First-principles data

We ran r2SCAN+rVV10 on the band of the bend of CH bonded to two C and Hf (the 6th highest in wavenumber of 6 such; 3 modes per cell) at the reacting site after the step O-Hf(C5H5)(NMe2)2* → O-HfH(C5H5)(NMe2)* + MeN=CH2 (earlier: HfCp(NMe2)3 binds at O-H and loses NMe2 as HNMe2) on α-cristobalite SiO2(101) surface with 4.9 single silanol groups per nm² (cell area 1.6 nm²) (remark: such values missed their lab check in r2SCAN+rVV10; the product may have lower forms) and found that its harmonic wavenumber of the band's lowest mode is 811 cm-1 and its harmonic wavenumber of the band's highest mode is 836 cm-1.
We ran r2SCAN+rVV10 on the band of the rock of SiH3 bonded to Si (2 modes per cell) at the reacting site after the step Si2H6(g) → Si2H5* + H* (at the two atoms of one dimer (bare Si and bare Ge)) on otherwise H-passivated Si(001)-(2×1) surface (cell area 2.4 nm²) (remark: the product may have lower forms) and found that its harmonic wavenumber of the band's lowest mode is 503 cm-1, its harmonic wavenumber of the band's highest mode is 515 cm-1, its harmonic wavenumber (as seen by a field normal to the surface) is 512 cm-1 and its harmonic wavenumber (as seen by a field parallel to the surface) is 505 cm-1.